Crystal	Case	Theory	Remark	Result
F_O defect in amorphous Ga<sub>2</sub>O<sub>3</sub>	O site, pre-defect bonds to Ga of 1.81/1.89/1.90 Å, E<sub>F</sub> = E<sub>C</sub>, vs. ½F<sub>2</sub> and ½O<sub>2</sub>	r²SCAN	a learned potential made the glass; not checked against measurements; one site in one model	formation energy of the defect in the +1 charge state 0.05 eV
an N vacancy near the interface of SiO2 on Si3N4	3.6 Å into the amorphous Si3N4 from interface 2, at a site bonded to 3 Si, Fermi level at the VBM of amorphous Si3N4, against N2 molecules	HISS	one site in one model; not converged with the cell's size; not checked against measurements	formation energy, charge state +1 2.45 eV
F occupying the oxygen site in amorphous 2:1:2 In-Ga-Zn oxide	averaged over sites, E<sub>F</sub> = CBM, ½F<sub>2</sub> and ½O<sub>2</sub> references	r²SCAN	a learned potential made the glass; not checked against measurements; some sites trap no further electrons	formation energy of the defect in the +1 charge state -1.17 eV
O interstitial defect in amorphous InGaZnO<sub>4</sub>, cooling rate = 270 K/ps	at a site where it rests at charge 0 as a peroxide ion, with O bonded to Ga at 2.05 Å, and O bonded to Zn at 1.98 Å, In at 2.28 Å, In at 2.29 Å, Fermi level at the conduction band minimum, against ½O2	HISS	a learned potential made the glass; not checked against measurements, and a related check on crystals missed; a single hole may be bound too weakly; one site in one model; includes a lasting rearrangement of the glass; a lower form of another sort isn't counted	formation energy of the defect in the -1 charge state 0.10 eV
Ni(CO)<sub>3</sub> adspecies on the Si termination of NiSi<sub>2</sub>(111)	-	r²SCAN+rVV10//rev-vdW-DF2	the same calculation in rev-vdW-DF2 missed its lab check	E<sub>f</sub> (vs. Ni(s), CH<sub>4</sub>(g), H<sub>2</sub>O(g), H<sub>2</sub>(g)) 5.91 eV
Ir adatom on I/Ir(111) at a precoverage of 3.9 I per nm²	A = 1.03 nm²	RPBE//rev-vdW-DF2	the same calculation in rev-vdW-DF2 missed its lab check on clean surfaces	formation energy with respect to Ir(s) 1.33 eV; adsorption energy difference from the bare surface (positive if weaker) -0.39 eV
Mo(CO)3 adsorbed on Mo(321)	-	r²SCAN+rVV10//rev-vdW-DF2	the same calculation in rev-vdW-DF2 missed its lab check	E<sub>f</sub> (vs. Mo(s), CH<sub>4</sub>(g), H<sub>2</sub>O(g), H<sub>2</sub>(g)) 2.05 eV
RuH2(PF3)3 adsorbed on Ru(0001) precovered with 5.7 CO per nm²	1.59 nm² cell	r²SCAN+rVV10//rev-vdW-DF2	the same calculation in rev-vdW-DF2 missed its lab check on clean surfaces	E<sub>f</sub> (vs. Ru(s), HF(g), PH<sub>3</sub>(g), H<sub>2</sub>(g)) -9.45 eV